DFT results

* NiTiP [Pnma, No. 62]: r2SCAN plasma energy ħω_p along a 2.6 eV, plasma frequency along the b axis 1.9 eV, c-axis plasma frequency 2.1 eV
* SrB2S4 [P21/c]: r2SCAN electronic contribution to the dielectric constant 4.84, ionic contribution to the dielectric constant 4.80, RI 2.20, linear birefringence 0.137, reflectance R (hν < Eg) 0.141, electronic dipole polarizability 17.8 Å³ per formula unit
* Ba2SiS4 (barium thiosilicate) [P21/m, No. 11], T/K = 600: r2SCAN+rVV10 force from third-order IFCs as % of that from second-order IFCs at classical thermal displacements 25, percentage contribution of four-phonon processes to the scattering of heat-carrying phonons 16, wave-like tunneling share of κL in percent 22
* CrMgYS4 [Imma, No. 74]: r2SCAN per-axis rms displacement of Y atoms from equilibrium at 0 K 0.042 angstrom, per-axis rms displacement of Mg atoms from equilibrium at 0 K 0.059 angstrom, per-axis rms displacement of Cr atoms from equilibrium at 0 K 0.044 angstrom, per-axis rms displacement of S atoms from equilibrium at 0 K 0.051 angstrom
* MgBa2Ge2O7 [P-421m, No. 113], T/K = 300: r2SCAN median phonon mean free path for heat conduction 45 nm, median phonon group velocity (heat-carrying modes) 2.4 km/s, thermal-conductivity-weighted median phonon lifetime 15 ps
* InAgTeSe [Cc, No. 9]: r2SCAN+rVV10 and r2SCAN strongest IR peak position 204 cm-1, intensity of the strongest infrared line 126 km/mol, total IR intensity 539 km/mol, highest polar LO phonon frequency 220 cm-1
* Cu2TeS3 [Cc, No. 9]: r2SCAN (remark: signs depend on the cell's orientation) linear electro-optic coefficient r53 -1.89 pm/V, linear electro-optic coefficient r23 0.89 pm/V, linear electro-optic coefficient r13 -0.48 pm/V, linear electro-optic coefficient r51 -0.06 pm/V
* Mn7SiO12 [I41/acd, No. 142]: r2SCAN+U F_vib(50 K) 72 meV/atom, F_vib(100 K) 71 meV/atom, F_vib(200 K) 64 meV/atom, F_vib(298 K) 50 meV/atom, F_vib(600 K) -28 meV/atom, F_vib(1000 K) -187 meV/atom